gaseous SiMe3(hfac) (name: (hexafluoroacetylacetonato)trimethylsilane) was studied in ωB97X-D3(BJ), where its zero-point energy equals 4.897 eV.

Within PW6B95-D3(BJ)//ωB97X-D3(BJ), the reactant complex of the gas-phase abstraction Rh(EtCp)(chd) + Br → Rh(cyclo[C(CHCH3)CHCHCHCH])(chd) + HBr (doublet; chd: 1,3-cyclohexadiene) (remark: not checked against measurements) is found to have an enthalpy at 298 K relative to the separated reactants of -111.1 kJ/mol.

the protonolysis reaction PtCl₂(CO)₂(g) + H₂O₂(g) → Pt(OOH)Cl(CO)₂(g) + HCl(g) was studied in r2SCAN-D4//ωB97X-D3(BJ) (remark: the same calculation in ωB97M-V missed its lab check on transition metals' reaction enthalpies), where its reaction enthalpy at 298 K equals 46.1 kJ/mol.

1L InTe (GaSe type) on polar 1L Ga₂Se₃ (α-In₂Se₃ type) (√3×√3 on 2×2 cells, rotated by 30°, the polar layer strained to fit, the polar layer's dipole towards GaSe-type InTe, which lies on its fourfold side) was studied in optB86b-vdW (remark: not checked against measurements), where its conduction band offset (GaSe-type InTe's edge minus the polar layer's) equals -0.269 eV and its conduction band edge of GaSe-type InTe relative to the vacuum below the polar layer equals -5.285 eV.

gaseous Ga(NH3) (name: amminegallium) was studied in binary-encounter-Bethe (BEB) theory on G0W0 levels//ωB97X-D3(BJ) (remark: not checked against measurements), where its total electron-impact ionization cross section at 8 eV equals 1.75 Å², its total electron-impact ionization cross section at 10 eV equals 2.57 Å², its total electron-impact ionization cross section at 12 eV equals 3.40 Å², its total electron-impact ionization cross section at 15 eV equals 4.42 Å², its total electron-impact ionization cross section at 20 eV equals 5.74 Å² and its total electron-impact ionization cross section at 30 eV equals 7.33 Å².

An O atom (bonded to 2 Ga and 1 Zn; 3.02 Å from the defect) at interstitial H (charge -1; as a hydroxyl; nearest metals Zn at 2.5 Å, Ga at 2.5 Å, Zn at 2.6 Å, Ga at 2.7 Å and Zn at 2.8 Å) in amorphous In-Ga-Zn oxide (In:Ga:Zn = 1:1:2) was studied in LAK on r2SCAN geometries (remark: such values missed their lab check; a learned potential made the glass; metals trap two of the electrons, and in HSE06 such forms are almost never as stable as charge +1; includes a lasting rearrangement of the glass), where its quadrupole coupling C_Q of ¹⁷O equals 3.41 MHz.

Within HSE06, an O vacancy decorated with 2 H atoms in the interfacial region of Al₂O₃ on GaN(0001) (interface 1 between GaN (Ga face, (0001)) and amorphous Al₂O₃, 2.7 Å into the Al₂O₃) (remark: one site in one model; includes a wider rearrangement of the stack; a lower structure may be missing; the passivant doesn't stay bonded at the defect; not checked against measurements) is found to have a binding energy (positive if bound) relative to 2 free H atoms (Fermi level at the VBM of GaN) of 5.90 eV.

Within PBE0-D3(BJ) on r2SCAN+rVV10 geometries, the reaction Y-O + H2 → Y-H + H-O of one molecule with one Y-O bond in amorphous-phase Y₂O₃ (single 2.29 Å bond picked for low TS energy, attacked Y 6-fold coordinated by O, leaving O 3-fold coordinated by Y with its other bonds at 104° and 151° to this one) (remark: barely checked against measurements; a learned potential made the glass; probably about 0.2 eV too low, to judge by coupled cluster on molecules; the search is unsure in glasses with a metal; the attacked bond doesn't fully break) is found to have a transition-state energy (relative to the free gas and the empty glass) of 0.17 eV.